DFT results

formula; space group; system; expt.; theory; work function Φ [eV]
beta1-Mg3In (10-14) surface; -; -; -; r2SCAN+rVV10; 3.9
ordered Ta0.5Nb0.5Tc (110) surface; Fm-3m; -; -; DFT (r2SCAN); 4.6
ZnMo8O10; I41md; (110) surface; -; r2SCAN+rVV10; 4.0
iridium silicide (Ir3Si4); Pnma; (201) face; -; DFT (r2SCAN); 4.6
ordered Hf0.25Zr0.75N (01-18) surface; R-3m; -; -; DFT-PBEsol; 2.4
thorium boride (ThB12); Fm-3m; (331) face; -; DFT (r2SCAN); 3.7
Au2InGa2 intermetallic; P63/mmc; (10-10) face; -; DFT (r2SCAN); 4.1
MnAm2N3; Immm; (110) surface; -; DFT (r2SCAN); 3.5
Cr (110) surface; Im-3m; -; Cr (Im-3m): work function 4.4 eV (polycrystal, preferred literature value); DFT (r2SCAN); 4.7
BaPd2Ga intermetallic; Pnma; (011) face; -; r2SCAN+rVV10; 1.9
Sc2TiPt3 intermetallic; Immm; (114) face; -; DFT-PBEsol; 3.9
MgHfAu4 intermetallic; C2/m; (11-1) face; -; DFT (r2SCAN); 4.3